First-principles data

Formula  Space group  Functional  Voigt–Reuss–Hill shear modulus [GPa]  Hill Young's modulus E_H [GPa]  c11 [GPa]  c12 [GPa]  c13 [GPa]  c33 [GPa]
rhombohedral LaPdAuIn  R3m  PET-MAD-S 1.6 (machine-learned potential)  26.00  69.94  120.0  65.87  56.88  88.84